r2SCAN meta-GGA predicts that B6 Br1 K3 O10 [R3m, #160] (remark: signs depend on the cell's orientation) has an ions' part of the Pockels coefficient (r22) of -0.27 pm/V, an ions' part of the Pockels coefficient (r51) of 0.29 pm/V, an ions' part of the Pockels coefficient (r13) of 0.23 pm/V and an ions' part of the Pockels coefficient (r33) of 0.39 pm/V.

r2SCAN meta-GGA predicts that monoclinic monocalcium gallate has a highest phonon frequency of 786 cm-1, a highest longitudinal phonon frequency at gamma of 786 cm-1, a mean phonon frequency of 360 cm-1, a Debye temperature of the mean phonon frequency of 690 K, a widest phonon gap of 81 cm-1 and a zero point energy of 66.9 meV/atom.

HSE06 + SOC gives holes in YGa2BO6 [C2/c] a highest power factor over relaxation time (300 K) of 12 ×10¹⁰ W/(m K² s), a highest power factor over relaxation time (600 K) of 21 ×10¹⁰ W/(m K² s) and a highest power factor over relaxation time (900 K) of 22 ×10¹⁰ W/(m K² s).

r2SCAN meta-GGA predicts that As4 Be1 Sn2 Zn1 [I-42m, #121] has a rms displacement at 298 K (As, c) of 0.088 Å and a rms displacement at 298 K (As, perpendicular to c) of 0.089 Å.

HSE06 + SOC gives mobile electrons in K3NO4 (potassium orthonitrate) [Pnma, #62] a Seebeck coefficient at 300 K (doping 1e+18 per cm³) of -420 μV/K, a Seebeck coefficient at 300 K (doping 1e+19 per cm³) of -228 μV/K and a Seebeck coefficient at 300 K (doping 1e+20 per cm³) of -76 μV/K.

r2SCAN meta-GGA predicts that AgScSe2 [P212121] (remark: signs depend on the cell's orientation) has a piezoelectric stress coefficient (e14) of -0.10 C/m², a piezoelectric stress coefficient (e25) of -0.09 C/m² and a piezoelectric stress coefficient (e36) of -0.19 C/m².

r2SCAN meta-GGA gives Ca3MgS4 [P4/mmm] a rms displacement along one axis at 0 K (Ca) of 0.049 Å, a rms displacement along one axis at 0 K (Mg) of 0.077 Å and a rms displacement along one axis at 0 K (S) of 0.054 Å.

r2SCAN meta-GGA gives Li2ZnBr4 [Pnma] (remark: without LO-TO splitting) a top optical phonon of 303 cm⁻¹.

r2SCAN+rVV10 gives Mn1 S6 Te2 [C2/m, #12] (at 600 kelvin) a cubic forces at classical thermal displacements percent of harmonic of 24, a four phonon percent of heat carrying phonons scattering of 17 and a tunnelling percent of conductivity of 16.

r2SCAN meta-GGA gives Ca2 Mo1 O6 Zn1 [P2_1/c, #14] (at 300 kelvin) a cubic forces at classical thermal displacements percent of harmonic of 16, a four phonon percent of heat carrying phonons scattering of 10 and a tunnelling percent of conductivity of 19.

r2SCAN meta-GGA gives walstromite (BaCa2Si3O9) a nearest neighbours (Si–O) of 1.58 Å, a nearest neighbours (Ca–O) of 2.31 Å and a nearest neighbours (Ba–O) of 2.55 Å.

r2SCAN meta-GGA predicts that Cd2Os(CN)6 (cadmium hexacyanoosmate(II)) [P-31m, #162] has a rms displacement at 298 K (N, c) of 0.128 Å and a rms displacement at 298 K (N, perpendicular to c) of 0.131 Å.